{"compound": "AuAlTe2", "space_group": "R-3m, #166", "method": "PET-OMat-S+D3(BJ) (machine-learned potential)", "atomic volume [Å^3/atom]": 28.9}
{"compound": "Rb3OBr", "space_group": "Pm-3m", "method": "GLLB-SC", "calculated direct band gap [eV]": 3.570}
{"compound": "BaMgPd2In2", "space_group": "P-3m1, #164", "method": "DFT-LDA", "atomic volume [Å^3/atom]": 23.4}
{"compound": "BaSe", "space_group": "P63/mmc", "method": "PET-OMAD-S (machine-learned potential)", "elastic stiffness c44 [GPa]": 21.20, "VRH Poisson's ratio": 0.296, "polycrystalline P-wave velocity [km s⁻¹]": 3.415, "transverse wave speed c_T in a polycrystalline solid [km s⁻¹]": 1.838, "Debye temperature (elastic) [K]": 187.0}